r2SCAN meta-GGA run on CsPrCuTe3 (No. 63) finished: width of the transparency window above the lowest plasmon = 0.00 eV, hyperbolic bandwidth = 0.59 eV, C* = 12, CIE L* = 52, color coordinate a* = -1, CIE b* = -12
r2SCAN+rVV10 run on LiMg4Pd4GeSb3 (No. 160) finished: width of the transparency window above the lowest plasmon = 0.24 eV, hyperbolic bandwidth = 0.00 eV, C* = 56, CIE L* = 51, color coordinate a* = 53, CIE b* = -17
r2SCAN+rVV10 run on AgCuZnGaS4 (No. 82) finished: width of the transparency window above the lowest plasmon = 0.85 eV, hyperbolic bandwidth = 0.00 eV, C* = 9, CIE L* = 43, color coordinate a* = -4, CIE b* = -7
r2SCAN meta-GGA run on Cu2SeS (P4/nmm) finished: width of the transparency window above the lowest plasmon = 0.06 eV, hyperbolic bandwidth = 0.00 eV, C* = 36, CIE L* = 48, color coordinate a* = 34, CIE b* = -12
r2SCAN meta-GGA run on Li4Au2InSn (P-4m2) finished: width of the transparency window above the lowest plasmon = 0.00 eV, hyperbolic bandwidth = 0.00 eV, C* = 61, CIE L* = 90, color coordinate a* = -10, CIE b* = 60
r2SCAN meta-GGA run on Zn15Al4O20 (I-4) finished: width of the transparency window above the lowest plasmon = 3.18 eV, hyperbolic bandwidth = 0.00 eV, C* = 18, CIE L* = 16, color coordinate a* = -4, CIE b* = -18
r2SCAN meta-GGA run on Er2BiThO4 (P4/mmm) finished: width of the transparency window above the lowest plasmon = 0.78 eV, hyperbolic bandwidth = 1.69 eV, C* = 39, CIE L* = 44, color coordinate a* = 39, CIE b* = -3
r2SCAN meta-GGA run on Mg4Cu4Sn3Ge (No. 215) finished: width of the transparency window above the lowest plasmon = 0.00 eV, hyperbolic bandwidth = 0.00 eV, C* = 46, CIE L* = 55, color coordinate a* = 36, CIE b* = -29
r2SCAN meta-GGA run on Mg4Ti2O5N (No. 164) finished: width of the transparency window above the lowest plasmon = 0.00 eV, hyperbolic bandwidth = 1.11 eV, C* = 26, CIE L* = 69, color coordinate a* = 1, CIE b* = 26
r2SCAN+rVV10 run on LiMgPdAgSb2 (Pmm2) finished: width of the transparency window above the lowest plasmon = 0.00 eV, hyperbolic bandwidth = 0.00 eV, C* = 52, CIE L* = 60, color coordinate a* = 51, CIE b* = 12
r2SCAN+rVV10 run on In3GeO6 (No. 206) finished: width of the transparency window above the lowest plasmon = 2.97 eV, hyperbolic bandwidth = 0.00 eV, C* = 20, CIE L* = 16, color coordinate a* = 8, CIE b* = -18
r2SCAN meta-GGA run on K20NaGe5O4 (No. 216) finished: width of the transparency window above the lowest plasmon = 0.00 eV, hyperbolic bandwidth = 0.00 eV, C* = 18, CIE L* = 52, color coordinate a* = 15, CIE b* = 9
r2SCAN meta-GGA run on Th6AsS4 (No. 12) finished: width of the transparency window above the lowest plasmon = 0.00 eV, hyperbolic bandwidth = 0.00 eV, C* = 16, CIE L* = 82, color coordinate a* = 1, CIE b* = 16
r2SCAN meta-GGA run on Ca4AgO5 (I4/m) finished: width of the transparency window above the lowest plasmon = 2.73 eV, hyperbolic bandwidth = 1.23 eV, C* = 19, CIE L* = 39, color coordinate a* = -6, CIE b* = 18
r2SCAN meta-GGA run on Li7Pb2 (P-3m1) finished: width of the transparency window above the lowest plasmon = 0.00 eV, hyperbolic bandwidth = 0.19 eV, C* = 16, CIE L* = 69, color coordinate a* = 16, CIE b* = 0.0
r2SCAN meta-GGA run on AlTi7N8 (P4/mmm) finished: width of the transparency window above the lowest plasmon = 0.00 eV, hyperbolic bandwidth = 0.00 eV, C* = 57, CIE L* = 83, color coordinate a* = 3, CIE b* = 57